Task: estimate the r2SCAN+rVV10 result for the Sn(100)/1L SnS2 junction.
Answer: unrelaxed work of adhesion 0.431 J/m2, monolayer–substrate separation 3.042 Å, contact work function 4.170 eV and E_vac(with sheet) − E_vac(without sheet) 0.987 eV

Q: What does r2SCAN+rVV10 with HSE06 band edges give for tetragonal HfO2(100) on Ge2ON2(110)?
A: The valence band offset ΔEv (positive if lower in Ge2ON2) is -1.02 eV and the conduction band offset ΔEc (positive if lower in Ge2ON2) is 0.82 eV.

Task: estimate the DFT (r2SCAN) result for a LaSi contact on diamond(110).
Answer: interfacial energy γ 3.67 J/m2

Task: estimate the r2SCAN+rVV10 result for Cd(0001) in contact with Hf-terminated HfB2(0001).
Answer: ideal work of separation (W_sep) 2.68 J/m2, min(W_sep, 2γ_metal) 0.92 J/m2, contact angle θ 0 degrees and equilibrium interfacial distance d0 2.53 Å